Calculations on the aqueous half-reaction [Fe(CN)4(H2O)2]⁻ + e⁻ ⇌ [Fe(CN)4(H2O)2]²⁻ (ligand, in any protonation state: cyanide) with PBE0-D3(BJ)/SMD//B3LYP-D4 with 12 explicit outer waters (remark: the method's mean absolute error on like measurements is 0.19 V; a species may have a lower form) yield a standard reduction potential vs SHE of 0.45 V.

Calculations on a substitutional gold dopant in Si (N↑ − N↓ equivalent to 2 μB at q = +1 and 1 μB at q = 0) with DFT-r2SCAN (remark: the spin is unsure; a lower electronic state was found; such values missed their lab check) yield a relaxation energy (charge +1, from the geometry of charge 0) of 0.09 eV, a Huang Rhys factor (charge +1, from the geometry of charge 0) of 5.7, an effective phonon energy (charge +1, along the +1/0 configuration coordinate) of 17 meV, a relaxation energy (charge 0, from the geometry of charge +1) of 0.08 eV, a Huang Rhys factor (charge 0, from the geometry of charge +1) of 4.0 and an effective phonon energy (charge 0, along the +1/0 configuration coordinate) of 19 meV.